Computed values

Ir3Te2 in R32, #155 by HSEsol -> density of states within about 0.2 eV of the Fermi energy 0.460 states/eV per atom
ordered Sr0.5Ca0.5N2 in C2, #5, at p = 2 GPa by r2SCAN -> density of states within about 0.2 eV of the Fermi energy 0.422 states/eV per atom
TiNb2TaSi4 in Pmm2, #25, lattice fixed to that of TiMo2TaSi4 by r2SCAN (remark: doubtful) -> density of states within about 0.2 eV of the Fermi energy 0.403 states/eV per atom
Mn2Rh3Bi in P-3m1 by PBEsol -> density of states within about 0.2 eV of the Fermi energy 0.630 states/eV per atom, spin polarisation of the electronic states near the Fermi level 5.34 %, largest single-site spin moment (m_max) 3.737 Bohr magnetons
Ga8Pb in I4/mmm, #139 by HSE06 (remark: doubtful) -> density of states within about 0.2 eV of the Fermi energy 0.368 states/eV per atom
LaNbB4 in P6/mmm by HSE03 -> density of states within about 0.2 eV of the Fermi energy 0.130 states/eV per atom
Ba2Au5Sb2As in P-4m2, #115 by PBEsol (remark: doubtful) -> density of states within about 0.2 eV of the Fermi energy 0.296 states/eV per atom
Ba2GaO4 in I4/mmm, #139 by SCAN+rVV10 -> density of states within about 0.2 eV of the Fermi energy 1.246 states/eV per atom
TiMoCo5Pt in Pmm2, #25 by r2SCAN -> density of states within about 0.2 eV of the Fermi energy 0.828 states/eV per atom, G_VRH 151.1 GPa, modulus of elasticity (Hill average) 380.5 GPa, νH 0.259, polycrystalline longitudinal sound velocity 6.469 km/s, transverse wave speed cT in a polycrystalline solid 3.689 km/s
LuFeGe2 in Cmcm, -3% biaxial strain in the (001) plane by r2SCAN -> density of states within about 0.2 eV of the Fermi energy 0.771 states/eV per atom, ΔE vs. the undeformed cell 9.088 meV atom⁻¹, mean in-plane stress (negative in compression) -2.905 GPa
1T-hafnium ditelluride in P-3m1, #164, -3.6% equibiaxial strain in (0001) by r2SCAN -> density of states within about 0.2 eV of the Fermi energy 0.258 states/eV per atom, average band velocity magnitude at EF 5.311 10⁵ m/s
Mg2CdSnSe4 in Pmm2 by LDA -> density of states within about 0.2 eV of the Fermi energy 0.103 states/eV per atom
MnPtNiGa in F-43m, at 12 GPa by r2SCAN -> density of states within about 0.2 eV of the Fermi energy 0.556 states/eV per atom, average band velocity magnitude at EF 5.312 10⁵ m/s, spin polarisation of the electronic states near the Fermi level -39.31 %, largest single-site spin moment (m_max) 3.770 Bohr magnetons
CoNi3 in P-6m2, #187, +1.5% equibiaxial strain in (0001) by PBEsol (remark: doubtful: the average over energy may be far from the value at the Fermi level itself, and can even change the other way) -> density of states within about 0.2 eV of the Fermi energy 1.442 states/eV per atom
Mo5V3 in Cmmm, #65 by PBEsol -> density of states within about 0.2 eV of the Fermi energy 0.514 states/eV per atom
CuAu5 in C2/m, #12 by r2SCAN-L -> density of states within about 0.2 eV of the Fermi energy 0.278 states/eV per atom